Formula  Space group  Functional  Rigidity modulus [GPa]  Elastic modulus [GPa]
titanium tantalum nitride TiTaN2  P4/mmm  r2SCAN  179  454
Rh-Cd-Sn compound RhCdSn  F-43m  r2SCAN  27  76
Fe-Rh-Ga compound Fe6Rh7Ga  R-3  r2SCAN  84  223
KAl6O2N5  P-4m2  r2SCAN+rVV10  78  199
aluminum niobium chloride AlNbCl8  Immm  r2SCAN+rVV10  4  11
lanthanum neodymium oxide La13Nd6O28  R3m  r2SCAN  38  104
Mg15Te4Se11  P-3m1  r2SCAN  42  103
In4As3Se  I-42m  r2SCAN+rVV10  11  32
DyMg  Pm-3m  r2SCAN  22  56
mercury rhenium oxide Hg2ReO5  P21/c  r2SCAN  9  22
aluminum antimonate (AlSbO4)  Pna21  r2SCAN+rVV10  128  324
calcium copper lead phosphide Ca5Cu6PbP6  P-31m  r2SCAN  48  119
BeSiAsP  Cc  r2SCAN  70  167
magnesium rhodium boride Mg2RhB6  Pbam  r2SCAN  143  344
NaBi15O8F32  P1  r2SCAN+rVV10  30  77
lithium molybdate (Li2MoO4)  I-42d  r2SCAN+U  23  60
Sc4GaTe3  P2/c  r2SCAN  39  97
Na2SiAs2  Ibam  r2SCAN+rVV10  12  31
molybdenum cobalt silicide Mo3Co2Si3  P63/mcm  r2SCAN  121  308
PbLa3Sb4Se4S8  P1  r2SCAN+rVV10  24  63
AlInRbCsSe4  P4/nbm  r2SCAN+rVV10  15  39
Ba4Nb2O9  P63/m  r2SCAN  33  88
Tl9GaTi3O12  Pm  r2SCAN  12  31
barium mercury selenide BaHgSe  P4/nmm  r2SCAN+rVV10  12  33